Computed values

CaLaGa3S7 (P21), element: S, site: S3 by the Bethe-Salpeter equation for an X-ray absorption spectrum (on r²SCAN's bands) (remark: at one of S's 7 sites) → X-ray absorption cross section at the first maximum of the sulfur K edge from the Bethe–Salpeter equation 0.22 Mb
cubic barium stannate (Pm-3m, No. 221), temperature: 300, grain: 20, mass of: O, mass: 4.0 by Boltzmann equation in r²SCAN, with O's mass set to 4 → directionally averaged κL at 300 K from the r2SCAN phonon BTE with one element's mass altered 14.22 W m-1 K-1, largest principal value of the r2SCAN BTE lattice thermal conductivity tensor at 300 K with the mass of one element artificially altered 14.22 W m-1 K-1, lattice thermal conductivity along the least conductive direction at 300 K (BTE, r2SCAN, one element's atomic mass modified) 14.22 W m-1 K-1, lattice thermal conductivity anisotropy κ_max/κ_min at 300 K with one element's mass changed (BTE, r2SCAN) 1.00, orientationally averaged lattice thermal conductivity κl at 300 K with monoisotopic elements and mass substitution on one species (Peierls–Boltzmann equation, r2SCAN) 14.91 W m-1 K-1, mean relative phonon linewidth at 300 K (BTE, r2SCAN, one element's mass changed) 2.12 %
La2MgIn8 (P4/mmm), (001) surface by DFT-r2SCAN → workfunction 3.72 eV
monoclinic Ga6S7 (P21/m, No. 11) by DFT-HSE06 → calculated min. direct gap 1.45 eV